At the r2SCAN level, Sc$_4$SbS$_3$ (P6$_3$/mmc) shows a ΔE$_f$ of -1.84 eV atom⁻¹.